Crystal, Space group, System, Theory, Remark, Surface formation energy [J/m^2]
Hf7Cu10, Cmce, (001) surface, r²SCAN, -, 2.03
nickel gallate(110), Imma, -, r2SCAN+U, -, 1.61
thallium bismuth sulfide(10-14), R-3m, -, r2SCAN+rVV10, -, 0.38
TiTa3CoOs3Sb4, R3m, "(0001) surface, no spin", r²SCAN, may be polar, 1.98
Co3Ni12Ga(100), Im-3m, -, r²SCAN, -, 2.41
BaCu2Zn9(100), I41/amd, -, r²SCAN, -, 1.07
LaScGaN3, Cc, (100) surface, r²SCAN, -, 1.10
NiPtO3(0001), R-3, -, r2SCAN+U, -, 0.89
MgSi(BO3)2(10-17), R-3, -, r²SCAN, -, 1.10
AsSF, P212121, (001) surface, r2SCAN+rVV10, -, 0.20
GeSiB38As38(01-1-1), P1, -, r²SCAN, -, 1.67
Lu2Sc2C3, I213, (321) surface, r²SCAN, may be polar, 1.82
Ba4Cu3Si20, Pm-3n, (110) surface, r²SCAN, -, 0.96
Ag2BeGeTe4(110), I-4, -, r2SCAN+rVV10, -, 0.54
K2Ba2TeO6(100), C2/c, -, r²SCAN, may be polar, 1.04
BeSiP2(210), Pna21, -, r²SCAN, -, 1.13
Sn3W2O9, P21/c, (101) surface, r²SCAN, -, 0.30
LiBTe2(101), I-42d, -, r²SCAN, -, 0.32
Ca2PtInGaAs3, P-6m2, (11-22) surface, r2SCAN+rVV10, -, 0.97
Zr2TiGeO8(101), I-42m, -, r²SCAN, -, 1.28
K2TlP7(100), Cc, -, r2SCAN+rVV10, -, 0.31
lead fluorobromide(112), Pnma, -, r²SCAN, -, 0.27
BaZnCl2F2, Cmc21, (111) surface, r²SCAN, -, 0.27
trifluorosulfonium tetrafluoroborate(301), I-42m, -, r2SCAN+rVV10, -, 0.07
TlGeTe2(110), P21/c, -, r²SCAN, -, 0.10
Ba2Sn(001), C2/m, -, r²SCAN, -, 0.49
RbGaSb4, Pnma, (103) surface, r2SCAN+rVV10, -, 0.57
Ba2PbTiO6, Pmc21, (210) surface, r²SCAN, -, 0.98
CaRhIr(101), Imma, -, r²SCAN, -, 1.73
AgCuSnTe3(100), P21/m, -, r2SCAN+rVV10, perhaps lowered by a distortion, 0.43
LiMgO, P-3m1, (10-10) surface, r²SCAN, -, 0.67
Y8CoAl7W8O48(111), P1, no spin, r2SCAN+rVV10, -, 1.68